At the transition-state theory on RPBE//r2SCAN+rVV10 level, the reaction PH3(g) + H* → PH2* + H2(g) (exchange with a surface group; the two bonds swap partners) at a surface Si atom on Si(110)-H surface (cell cross-section 1.25 nm² parallel to the surface) (remark: not checked against measurements) shows a log10 of the rate of crossing the barrier in s⁻¹ (from the gas at 1 Torr, per free site, 400 °C) of -15.0, a log10 of the rate of crossing the barrier in s⁻¹ (from the gas at 1 Torr, per free site, 600 °C) of -10.8, a log10 of the rate of crossing the barrier in s⁻¹ (from the gas at 1 Torr, per free site, 800 °C) of -8.1 and a log10 of the rate of crossing the barrier in s⁻¹ (from the gas at 1 Torr, per free site, 1000 °C) of -6.2.
According to transition-state theory on RPBE//r2SCAN+rVV10, the reaction O-H* + BMe3 → O-BMe2* + CH4 (first ligand exchange) on α-cristobalite SiO2(101) with 4.9 single silanols per nm² (1.63 nm² cell) (remark: r2SCAN+rVV10 missed its lab check on barriers) has a log10 of the rate of crossing the barrier in s⁻¹ (from the gas at 1 Torr, per free site, 100 °C) of -17.4, a log10 of the rate of crossing the barrier in s⁻¹ (from the gas at 1 Torr, per free site, 200 °C) of -13.7, a log10 of the rate of crossing the barrier in s⁻¹ (from the gas at 1 Torr, per free site, 300 °C) of -11.3 and a log10 of the rate of crossing the barrier in s⁻¹ (from the gas at 1 Torr, per free site, 400 °C) of -9.6.
At the transition-state theory on HSE06-D3(BJ)//r2SCAN+rVV10 level, the reaction Si2H6(g) → SiH3* + SiH3* (dissociative adsorption; SiH3 goes to the Si atom and SiH3 to the Ge atom) at the two atoms of one dimer (bare Si and bare Ge) on pseudomorphic Si0.5Ge0.5(001)-2×1 on the Si lattice (−2.0% strain), with co-adsorbed H on sites surrounding the reaction site (cell cross-section 2.36 nm² parallel to the surface) (remark: r2SCAN+rVV10 missed its lab check on barriers; one random arrangement of the alloy) shows a log10 of the rate of crossing the barrier in s⁻¹ (from the gas at 1 Torr, per free site, 400 °C) of 1.3, a log10 of the rate of crossing the barrier in s⁻¹ (from the gas at 1 Torr, per free site, 600 °C) of 1.5, a log10 of the rate of crossing the barrier in s⁻¹ (from the gas at 1 Torr, per free site, 800 °C) of 1.7, a log10 of the rate of crossing the barrier in s⁻¹ (from the gas at 1 Torr, per free site, 1000 °C) of 1.8, a log10 of the rate constant of crossing the barrier in s⁻¹ (from the adsorbed state, 400 °C) of 6.9 and a log10 of the rate constant of crossing the barrier in s⁻¹ (from the adsorbed state, 600 °C) of 8.1.
At the transition-state theory on ωB97M-V//r2SCAN+rVV10 with a CCSD(T) cluster correction level, the etch step (*N)2(*NH)Si(NH2) + SF4(g) → (*N)2(*NH)SiF + SF3(NH2)(g) (SF4 replacing NH2) on NH2/NH-terminated β-Si3N4(0001) (6.0 and 6.0 nm⁻², respectively) (simulation cell with a 1.50 nm² cross-section parallel to the surface) (remark: r2SCAN+rVV10 missed its lab check on barriers) shows a log10 of the rate of crossing the barrier in s⁻¹ (from the gas at 1 Torr, per free site, 25 °C) of -18.5, a log10 of the rate of crossing the barrier in s⁻¹ (from the gas at 1 Torr, per free site, 250 °C) of -10.6, a log10 of the rate of crossing the barrier in s⁻¹ (from the gas at 1 Torr, per free site, 600 °C) of -6.3, a log10 of the rate constant of crossing the barrier in s⁻¹ (from the adsorbed state, 25 °C) of -12.4, a log10 of the rate constant of crossing the barrier in s⁻¹ (from the adsorbed state, 250 °C) of -2.2 and a log10 of the rate constant of crossing the barrier in s⁻¹ (from the adsorbed state, 600 °C) of 3.2.